Computed values

When Ta on one Si site 5.4 Å below the Si-terminated C49-TiSi2(021) surface (a < c < b axis convention) is calculated with rev-vdW-DF2 (remark: the real surface would probably be partly covered by its own adatoms), the height of the tantalum atom over the uppermost atoms of the pristine surface is -5.68 Å, the off-site relaxation distance of tantalum is 0.65 Å, the distance from the tantalum atom to its nearest silicon neighbor is 2.65 Å, the distance from the tantalum atom to its nearest titanium neighbor is 2.67 Å, the Bader charge on Ta is 0.33 e and the greatest distance moved by a host atom is 0.31 Å.